- CdGaAsS [Pmn2₁]: r2SCAN formation energy -0.62 eV per atom